## Si(111) whose top-layer Si atoms each carry one H, etch step (*Si)2SiF2 + H2O(g) → (*Si)SiF2(OH) + *SiH (H2O breaking the Si-Si back bond; once the site has reacted with 1 HF), 1.15 nm² cell
transition-state theory on rev-vdW-DF2//r2SCAN+rVV10 results
remark: r2SCAN+rVV10 missed its lab check on barriers
log10 of the rate per empty site in s⁻¹ for gas-phase reactant at 1 Torr crossing the barrier at 25 °C: -13.0
log10 of the rate per empty site in s⁻¹ for gas-phase reactant at 1 Torr crossing the barrier at 250 °C: -6.4
log10 of the rate per empty site in s⁻¹ for gas-phase reactant at 1 Torr crossing the barrier at 600 °C: -2.8
log10 of the rate coefficient in s⁻¹ for crossing the activation barrier from the adsorbed state, 25 °C: -6.5
log10 of the rate coefficient in s⁻¹ for crossing the activation barrier from the adsorbed state, 250 °C: 0.9

## Si0.5Ge0.5(100)-(2×1), with one F on each dimer atom, etch step F2(g) → F (on a further Si and a further Ge) + F (on its neighbour Ge), with the surface's Si-Ge parted (the first reaction of F2 near the Ge-Ge back bond of (*Ge)2(*SiF)GeF), 1.22 nm² cell
transition-state theory on r2SCAN+rVV10 results
remark: this method missed its lab check on barriers; another bond may react more easily; one random arrangement of the alloy
log10 of the rate per empty site in s⁻¹ for gas-phase reactant at 1 Torr crossing the barrier at 600 °C: 4.3
log10 of the rate coefficient in s⁻¹ for crossing the activation barrier from the adsorbed state, 25 °C: 11.8
log10 of the rate coefficient in s⁻¹ for crossing the activation barrier from the adsorbed state, 250 °C: 12.1
log10 of the rate coefficient in s⁻¹ for crossing the activation barrier from the adsorbed state, 600 °C: 12.3

## SiO2(101) surface (α-cristobalite) bearing 4.9 OH/nm² as single silanols, reaction O-HfCl3* + N2H4 → O-HfCl2(NHNH2)* + HCl (co-reactant's ligand exchange; following O-H* + HfCl4 → O-HfCl3* + HCl; the grafted Hf is bonded to one O and one OH of the surface), 1.63 nm² cell
transition-state theory on ωB97M-V//r2SCAN+rVV10 results
remark: r2SCAN+rVV10 missed its lab check on barriers; the products lie above the transition state; the saddle may be that of another motion
base-10 logarithm of the per-site rate (s⁻¹, per free site) of barrier crossing from the gas at 1 Torr and 300 °C: -1.2
base-10 logarithm of the per-site rate (s⁻¹, per free site) of barrier crossing from the gas at 1 Torr and 400 °C: -0.8
lg(k/s⁻¹), adsorbed state → TS, at 100 °C: -7.9
lg(k/s⁻¹), adsorbed state → TS, at 200 °C: -3.3
lg(k/s⁻¹), adsorbed state → TS, at 300 °C: -0.3
lg(k/s⁻¹), adsorbed state → TS, at 400 °C: 1.8